Within HSE06, a (100)-oriented AlInSe2 surface (P-1) (film thickness 14.8 Å) is found to have a computed direct band gap of 1.787 eV.